Calculated properties

Mg₃Ni₂Ga (space group Fd3̄m, #227), neutral interstitial C, periodic cell with 24 atoms by PBEsol -> density of electronic states g(E) within roughly 0.4 eV on either side of the Fermi level 0.435 states/eV per atom
Ca5Bi3O (space group Fmmm), As substituting for Bi (9-fold site), 1 in 12 by PBEsol -> density of electronic states g(E) within roughly 0.4 eV on either side of the Fermi level 0.233 states/eV per atom
Ta₃CSe₃ (space group R3̄, #148) by rVV10 -> density of electronic states g(E) within roughly 0.4 eV on either side of the Fermi level 0.435 states/eV per atom, arithmetic mean of the Voigt and Reuss shear moduli 31.95 GPa, Hill Young's modulus EH 82.10 GPa, elastic stiffness c11 183.0 GPa, elastic stiffness c12 51.62 GPa, elastic stiffness c13 25.12 GPa
CeNi₂Al₃ (space group P6/mmm, #191) by r2SCAN -> density of electronic states g(E) within roughly 0.4 eV on either side of the Fermi level 1.235 states/eV per atom
TiIr₅ (space group Cmmm, #65) by PBEsol -> density of electronic states g(E) within roughly 0.4 eV on either side of the Fermi level 0.806 states/eV per atom
YCu4Ga8 (space group C2/m), Au substituting for Cu, 1 in 8 by GAM -> density of electronic states g(E) within roughly 0.4 eV on either side of the Fermi level 0.295 states/eV per atom
Sr₂LaF₈ (space group Immm, #71) by HSE06 -> density of electronic states g(E) within roughly 0.4 eV on either side of the Fermi level 0.233 states/eV per atom
Sr₂IrAuIn₄ (space group Amm2, #38), neutral antisite In on the Au sublattice, periodic cell with 32 atoms by r2SCAN -> density of electronic states g(E) within roughly 0.4 eV on either side of the Fermi level 0.432 states/eV per atom